Computed values

DFT-r2SCAN run on K3TaSeTe3 in R3m finished: wavenumber of the lowest-lying optical phonon at the Brillouin zone centre (negative if imaginary) = 46.54 cm-1
DFT-PBEsol run on tetragonal MgZn2WN4 in I-42m finished: wavenumber of the lowest-lying optical phonon at the Brillouin zone centre (negative if imaginary) = 150.5 cm-1, average high-frequency dielectric constant = 6.456, static refractive index n(0) averaged over directions = 2.541, Δn (n_e − n_o) = 0.186
optB88-vdW run on SrAuAs in P63/mmc finished: wavenumber of the lowest-lying optical phonon at the Brillouin zone centre (negative if imaginary) = 48.12 cm-1
DFT-HSE06 run on rhombohedral MgAl2TiO6 in R3, uniaxial strain ∥ [0001]: -1.2% finished: wavenumber of the lowest-lying optical phonon at the Brillouin zone centre (negative if imaginary) = 253.8 cm-1
r2SCAN+rVV10 run on MgPbS2 in P63mc finished: wavenumber of the lowest-lying optical phonon at the Brillouin zone centre (negative if imaginary) = 21.26 cm-1
DFT-PBEsol run on tetragonal ZnIn2 in I4/mcm finished: wavenumber of the lowest-lying optical phonon at the Brillouin zone centre (negative if imaginary) = 53.35 cm-1, phonon resistivity ρ_ph perpendicular to c at room temperature = 10.07 μΩ cm, phonon-limited resistivity along the c axis at room temperature = 9.345 μΩ cm, electron-phonon coupling constant λ = 0.699, mean free path l_e of conduction electrons at room temperature = 9.436 nm
PET-OMat-S+D3(BJ) (machine-learned potential) run on rhombohedral Sb2Se2Te in R-3m finished: wavenumber of the lowest-lying optical phonon at the Brillouin zone centre (negative if imaginary) = 62.22 cm-1
N12 run on ZrPd2 in I4/mmm, on the lattice of TiPd2 finished: wavenumber of the lowest-lying optical phonon at the Brillouin zone centre (negative if imaginary) = 176.8 cm-1
DFT-HSE06 run on trigonal CsSrBiBr6 in P312 finished: wavenumber of the lowest-lying optical phonon at the Brillouin zone centre (negative if imaginary) = 18.53 cm-1
N12 run on cubic Ti6InBi in Pm-3 finished: wavenumber of the lowest-lying optical phonon at the Brillouin zone centre (negative if imaginary) = 70.06 cm-1
DFT-r2SCAN run on monoclinic Ca2HfSnO6 in C2/m finished: wavenumber of the lowest-lying optical phonon at the Brillouin zone centre (negative if imaginary) = 71.62 cm-1, average high-frequency dielectric constant = 3.919, static refractive index n(0) averaged over directions = 1.980
MACE-MPA-0+D3(BJ) (machine-learned potential) run on monoclinic InSbSeTe2 in C2/m finished: wavenumber of the lowest-lying optical phonon at the Brillouin zone centre (negative if imaginary) = 37.66 cm-1